Calculated properties

GaB2As3 in Cmc2_1 by PBEsol → E_mix (ref. BAs and GaAs, both P63mc) 83.48 meV per atom